First-principles data

## SrRh2(P2O7)2 in P-1, (-112) surface, ending in O over half a plane of O and O
r2SCAN results
E_CBM − ESS (lowest unoccupied surface state): 1.29 eV
directionally averaged tensile surface stress: 2.3 N/m

## LiBeSb in P6_3mc, no. 186, (10-10) surface, half a plane of Li termination above BeSb
r2SCAN results
E_CBM − ESS (lowest unoccupied surface state): 0.43 eV
directionally averaged tensile surface stress: -0.4 N/m